According to GGA-PBEsol, MnP-type NiGe (+3% strain along [010], no Poisson relaxation) (remark: doubtful) has an energy relative to the unstrained structure of 7.197 meV/atom. At the r²SCAN level, Rb2AuCuSe2 (C2/m) (+2% uniaxial strain along [100]) shows an energy relative to the unstrained structure of 1.172 meV/atom and a uniaxial stress σ (positive in tension) of 0.540 GPa. At the GGA-PBEsol level, rhombohedral MgSe (R3m, No. 160) (+3% strain along [1-100], no Poisson relaxation) shows an energy relative to the unstrained structure of 5.009 meV/atom and a uniaxial stress σ (positive in tension) of 2.027 GPa. At the vdW-DF level, tetragonal Cu2HgSnS4 (I-42m, No. 121) (+1% [110] uniaxial strain) shows an energy relative to the unstrained structure of 0.428 meV/atom and a uniaxial stress σ (positive in tension) of 0.570 GPa. According to r²SCAN, rhombohedral CsLaTe2 (R3m, No. 160) (-1.2% [11-20] uniaxial strain) has an energy relative to the unstrained structure of 0.674 meV/atom and a uniaxial stress σ (positive in tension) of -0.412 GPa. According to MEAM (force field), fcc Ir (Fm-3m, No. 225) ((111) biaxial strain, ε = +0.8%) has an energy relative to the unstrained structure of 4.481 meV/atom and a ⟨σ_∥⟩ (tension positive) of 6.206 GPa. At the optB88-vdW level, rhombohedral Cd2Hg3Te5 (R3m, No. 160) ((0001) in-plane biaxial strain of -3%, no out-of-plane cell relaxation) shows an energy relative to the unstrained structure of 19.32 meV/atom and a ⟨σ_∥⟩ (tension positive) of -2.933 GPa. According to MACE-MPA-0 (machine-learned potential), tetragonal MnFe2Co3 (P4/mmm, No. 123) ((110) biaxial strain, ε = -2.4%) has an energy relative to the unstrained structure of 18.32 meV/atom and a ⟨σ_∥⟩ (tension positive) of -10.86 GPa. At the EAM (force field) level, 4H-Ag (P63/mmc, No. 194) (+2.4% strain along [11-20], no Poisson relaxation) shows an energy relative to the unstrained structure of 4.375 meV/atom and a uniaxial stress σ (positive in tension) of 3.262 GPa. According to BEEF-vdW, monoclinic Ta3Nb3As3Sb2P (C2, No. 5) ((001) biaxial strain, ε = -0.75%) has an energy relative to the unstrained structure of 2.487 meV/atom and a ⟨σ_∥⟩ (tension positive) of -2.742 GPa. At the LDA level, half-Heusler TiCoSb ((001) biaxial strain, ε = +2.4%) shows an energy relative to the unstrained structure of 17.22 meV/atom and a ⟨σ_∥⟩ (tension positive) of 7.422 GPa. At the PET-OMAD-S (machine-learned potential) level, monoclinic SbTe5 (P2/m, No. 10) ((001) biaxial strain, ε = +2%) shows an energy relative to the unstrained structure of 1.512 meV/atom and a ⟨σ_∥⟩ (tension positive) of 0.316 GPa.